Within PBEsol on HSE06 geometries, substitutional Fe (Fe_{Si}) in Si (charge 0, spin 2, about Cs symmetry, nucleus: Si with 3 Si at 2.33 to 2.37 Å and 1 Fe at 2.39 Å, 2.39 Å from the atom with the most spin, mean of 2 alike) (remark: not a gapped ground state in this method) is found to have a Voronoi spin population of the atom of 0.097 electrons.